* Sc3Ru2Co, (110) film, about 9 Å thick ({110} on the underlying cubic axes): r²SCAN density of states within about 0.2 eV of the Fermi level 0.915 states/eV per atom